Calculations on a neutral missing Ga atom (v_{Ga}) in Ti4GaAlC2 (No. 187) (32-site supercell, all Δμ = 0 relative to the elemental phases) with DFT (PBEsol) yield a formation energy E_f of 2.88 eV.
With PBE0, we obtain for a neutral C interstitial in smithsonite (ZnCO3) (R-3c) (40-atom cell) a calculated largest spacing between adjacent energy levels near the Fermi level of 4.463 eV and a calculated ε(lowest unoccupied) − ε(highest occupied) of 4.463 eV.
Calculations on a Zn substitutional (Zn_{W}) in W (on 1 of 32 sublattice sites) with DFT (PBEsol) (remark: doubtful) yield a ΔE_sub of 1.07 eV.
With DFT (PBE), we obtain for Mg2SnO4(010) surface (No. 55) (4.9 Å thin film) a calculated E_gap of 2.85 eV.